With HSE06+SOC, we obtain for the In0.6875Ga0.3125As/In0.6875Al0.3125P heterojunction on InP(001) an Ec(second layer) - Ec(first layer) of 0.825 eV, an Ev(first layer) - Ev(second layer) of 0.532 eV, a calculated Eg(first layer) of 0.477 eV and a calculated Eg(second layer) of 1.835 eV.